Calculated properties

At the r2SCAN+rVV10 level, an individual sulfur atom on otherwise adsorbate-free NiSi(010) (Pnma indexing, smallest lattice constant b) (remark: probably depends on the cell's size; the thin slab distorts; the surface is metastable, as it has a lower form) shows a d_TS(ad–Si), shortest, lowest-barrier hop of 2.18 Å, an elevation above the unadsorbed surface's outermost atom at the activated state of the easiest hop of 1.44 Å, a Bader charge at the saddle point of the lowest-barrier hop of -0.98 e and an adatom spin moment magnitude (Hirshfeld) at the lowest-barrier hopping saddle point of 0.00 μB.